First-principles data

Q: What does rev-vdW-DF2//r²SCAN+rVV10 give for the reaction Cu(HCOO)2* → Cu vacancy + Cu(HCOO)2(g) at a top Cu atom (originally bonded to 4 Cl) on CuCl2(001) (1.67 nm² cell) (remark: not checked against measurements; a lower magnetic state may exist; a state may be metastable; its electronic state is in doubt)?
A: The etch product desorption energy is 1.98 eV.